First-principles data

ordered In0.25Al0.75As0.5Sb0.5 (P3m1, no. 156), (11-20) facet, thickness t = 8.5 Å / PBEsol / electron affinity: 3.9 eV
L21 MnCo2Ge / LDA / DOS within ~0.4 eV of EF: 0.498 states/eV per atom / spin polarization near EF: 37.56 % / largest on-site spin moment: 2.873 μB [lab value: ordered moment 3.6 μB (L21, for Mn)]
MnRh (Pm-3m), neutral Mn vacancy, 32-atom cell / LDA / DOS within ~0.4 eV of EF: 0.947 states/eV per atom / spin polarization near EF: 58.50 % / total spin moment per cell: 57.58 μB / largest on-site spin moment: 3.242 μB
hafnium nickel silicide Hf2NiSi2 (P4/mbm, no. 127), neutral antisite Ni on the Si sublattice (NiSi), supercell size: 30 atoms / PBEsol / DOS within ~0.4 eV of EF: 0.419 states/eV per atom
potassium technetium chloride K2TcCl6, (111) surface slab, thickness ≈ 11 Å / PBEsol / unit cell dimension a: 6.794 Å / average nearest-neighbor distance: 2.543 Å / thickness excluding van der Waals radii: 8.245 Å
hexagonal InGaO3 (P63/mmc), Cr substituting for Ga, 1 in 6 / PBEsol (remark: doubtful: the run may have ended in a false, metastable or unconverged electronic or spin state) / calculated energy separation between the highest filled and lowest empty states: 0.000 eV
lithium silver aluminum sulfide LiAgAl2S4 (I-42m, no. 121), neutral S vacancy defect (VS), vs. pure elements, 40 atoms/cell / HSE06 / E_form: 3.4 eV
strontium sulfide SrS3 (P-421m, no. 113), (100) facet, thickness t = 6.7 Å / r²SCAN / surface formation energy: 0.3 J/m2
Cr2Co (I4/mmm) / r2SCAN-L / DOS within ~0.2 eV of EF: 0.735 states/eV per atom / mean Fermi speed: 3.440 10⁵ m/s
CaThBr6 (Pmma), sheet, 1 layer / rVV10 (remark: doubtful: a label or description may not fit the structure that was computed) / cleaving energy: 0.3 J/m2
Ti3FeN (Cmcm), P substituting for N, 1 in 6 / WC / DOS within ~0.4 eV of EF: 0.734 states/eV per atom
magnesium vanadium iodide Mg2VI6 (P-31m, no. 162) / LDA / largest on-site spin moment: 2.476 μB
PdNi intermetallic (P3m1, no. 156), (11-20) facet, thickness t = 7.9 Å / WC (remark: doubtful: it includes the strain energy of another functional's geometry) / surface formation energy: 2.2 J/m2
ordered Cs0.25Li0.75Ta0.75Nb0.25S3 (R-3, no. 148) / MACE-MPA-0 (machine-learned potential) / ΘD (elastic): 319.1 K
Ba4SnSi2Ge9 (Cm) / HSE12s / calculated energy band gap: 0.0 eV
strontium palladium rhodium germanide SrPdRhGe2 (P4/nmm, no. 129), neutral antisite Ge on the Pd sublattice (GePd), vs. pure elements, 30 atoms/cell / HSE06 (remark: doubtful: it includes the strain energy of another functional's geometry) / E_form: 1.0 eV
PtPd3 intermetallic (I4/mmm, no. 139), neutral C interstitial (C_i), supercell size: 32 atoms / r²SCAN / maximum displacement of a host atom from its unrelaxed position: 0.094 Å
SnPb7S2Se4Te2 (I4/mmm) / PBEsol / E_form: -0.5 eV/atom
Pt7Cu5 intermetallic (C2/m, no. 12) / MEAM (force field) / shear modulus (VRH average): 47.33 GPa / Hill-averaged Young's modulus: 131.9 GPa / Hill-averaged Poisson ratio: 0.394 / polycrystalline longitudinal elastic wave velocity vl: 4.021 km s⁻¹ / polycrystalline transverse sound velocity: 1.681 km s⁻¹ / ΘD (elastic): 235.4 K
K3F2Br (Immm, no. 71) / PBEsol / average electron effective mass: 0.46 m_e
MgScCu2 intermetallic, (10-10) surface slab, around 11 Å in thickness, indices relative to the ordered structure's axes / HSE06 / DOS within ~0.2 eV of EF: 0.535 states/eV per atom
ordered V6Zn0.5Hg1.5N (I4mm, no. 107) / r²SCAN / mass per unit volume: 9.079 g/cm³ / average nearest-neighbor distance: 2.298 Å / unit cell dimension a: 5.776 Å / c: 14.33 Å / avg. distance from Zn to its 12 NNs: 2.711 Å / avg. distance from Hg to its 12 NNs: 2.800 Å
Nb3MoWAl intermetallic (Cm, no. 8) / HSE12s / DOS within ~0.4 eV of EF: 0.639 states/eV per atom / energy of mixing ΔE_mix (reference states: Mo4WAl and Nb4WAl, both in space group C2/m): 0.330 meV per atom
TaCo4Ga3 intermetallic (I4/mmm, no. 139), (100) facet, thickness t = 8.2 Å / r2SCAN+rVV10 / surface formation energy: 2.3 J/m2
Hf2FeCu intermetallic (P4/mmm, no. 123) / HLE17 / DOS within ~0.2 eV of EF: 0.879 states/eV per atom / mean Fermi speed: 3.495 10⁵ m/s / spin polarization near EF: -13.23 % / largest on-site spin moment: 1.812 μB
AuBiTe, (001) film, about 10 Å thick (on the ordered crystal's own axes) / LDA / DOS within ~0.2 eV of EF: 0.379 states/eV per atom
yttrium manganese silicide YMnSi (Pnma, no. 62), neutral Y vacancy defect (VY), supercell size: 24 atoms / PBEsol / DOS within ~0.4 eV of EF: 0.829 states/eV per atom / spin polarization near EF: 2.01 % / total spin moment per cell: 0.524 μB / largest on-site spin moment: 2.969 μB
ordered Hf0.5Ti0.5TaO4 (Cm, no. 8), neutral O vacancy defect (VO) (site 7 of 8), vs. pure elements, 36 atoms/cell / r2SCAN+D3(BJ) / E_form: 6.4 eV
Mg6S5Se (C2/m, no. 12), (010) facet, thickness t = 5.5 Å / r2SCAN+D3(BJ) / calculated direct band gap: 1.169 eV
NaPSe3 (P-1, no. 2), (100) facet, thickness t = 5.9 Å / PBEsol / calculated direct band gap: 1.420 eV
TiSnSSe3 (Cm, no. 8), freestanding sheet, number of layers: 2 / SG4 (remark: doubtful) / work function: 5.7 eV
titanium molybdenum selenide TiMo3Se8 (Pmm2, no. 25), neutral antisite Ti on the Mo sublattice (TiMo) (site 3 of 3), supercell size: 48 atoms / rVV10 / DOS within ~0.4 eV of EF: 0.521 states/eV per atom